## tetragonal NbPd6Sn in P4/mmm
r2SCAN results
real part of the dielectric function at 633 nm: 4.2
dielectric loss factor ε″ at 633 nm wavelength: 35

## tetragonal CaMnAs2 in P4/nmm
r2SCAN results
real part of the dielectric function at 633 nm: 3.7
dielectric loss factor ε″ at 633 nm wavelength: 7.9